DFT results

rev-vdW-DF2 run on AlSeCl7 (P1) finished: E_form = -1.04 eV atom⁻¹
r2SCAN run on Mo3Mg (Pm-3n) finished: B_0 = 199 GPa